Calculated properties

- monoclinic PaCrAl [#12]: DFT-r2SCAN volume 18.6 Å³/atom
- rhombohedral Na6AmO6 [#148]: DFT-r2SCAN volume 13.8 Å³/atom
- PdCu4Al5 [P4/mmm]: DFT-r2SCAN volume 13.2 Å³/atom
- NaCaTaO4 [Cmcm]: DFT-r2SCAN volume 15.1 Å³/atom
- CsKGeSe2S [C2/m]: r2SCAN+rVV10 volume 32.8 Å³/atom
- orthorhombic Zr3RhC [#63]: DFT-r2SCAN volume 17.4 Å³/atom
- hexagonal HfCoSn [#189]: DFT-r2SCAN volume 17.2 Å³/atom
- monoclinic CuAu5Ge [#15]: DFT-r2SCAN volume 17.5 Å³/atom